Formula; Space group; System; Theory; Remark; Surface energy γ [J m⁻²]
Ho3Cu3Sb4; I-43d; (100) surface; DFT-r2SCAN; may be polar; 1.15
Hf3ZrO; Cm; (20-1) surface; DFT-r2SCAN; -; 2.08
triclinic Bi₁₅PdSc₁₆S₄₈(011̄) slab; P1, triclinic; -; DFT-r2SCAN; -; 0.38
monoclinic SrCoGe₂O₆(111) slab; C2/c, monoclinic; -; DFT-r2SCAN; -; 0.86
cubic Ti₃W₁₃(211) slab; Pm3̄m, cubic; -; DFT-r2SCAN; -; 3.55
monoclinic RbSbS₃(001) slab; P2₁, monoclinic; -; r2SCAN+rVV10; -; 0.28
orthorhombic Sr₂La₂O₅(010) slab; Cmce, orthorhombic; -; DFT-r2SCAN; -; 0.94
hexagonal Nb₂Co₃Ge(101̄0) slab; P6₃/mmc, hexagonal; non-spin-polarized; DFT-PBEsol; -; 2.61
monoclinic Fe₁₃Ge₂(111) slab; C2/m, monoclinic; -; DFT-r2SCAN; -; 2.29
BaNiTeO6; P312; (10-11) surface, no spin; DFT-r2SCAN; may be polar; 1.06
orthorhombic ordered CdTe₀.₅S₀.₅(100) slab; Pna2₁, orthorhombic; -; r2SCAN+rVV10; -; 0.41
orthorhombic Hf₂ZrAlN(130) slab; Cmcm, orthorhombic; -; DFT-r2SCAN; -; 1.92
monoclinic Cs₃GeTe₃(111̄) slab; C2/c, monoclinic; -; r2SCAN+rVV10; -; 0.27
akimotoite (MgSiO₃); -; (0001) slab; DFT-r2SCAN; -; 1.22
orthorhombic LaSn₂(151) slab; Cmmm, orthorhombic; -; r2SCAN+rVV10; -; 0.81
tetragonal WRu₂(112) slab; I4₁/amd, tetragonal; -; DFT-r2SCAN; -; 3.02
WCo; P63/mmc; (20-23) surface, no spin; DFT-PBEsol; -; 3.68
monoclinic Ag₂CdGeTe₂S₂(201) slab; C2, monoclinic; -; r2SCAN+rVV10; -; 0.46
NiAs-type PtSb(112̄0) slab; -; -; DFT-r2SCAN; -; 0.69
ZrCu2P2; P-3m1; (10-13) surface; DFT-r2SCAN; -; 0.89
tetragonal Eu₂VO₄(101) slab; I4/mmm, tetragonal; -; DFT-r2SCAN; -; 1.30
SrZn; Pnma; (102) surface; DFT-r2SCAN; -; 0.54
rhombohedral Fe₄RhGa₂(112̄0) slab; R3̄m, rhombohedral; -; DFT-r2SCAN; -; 1.88
monoclinic MnFeSi₂(201̄) slab; P2₁, monoclinic; -; DFT-r2SCAN; -; 1.98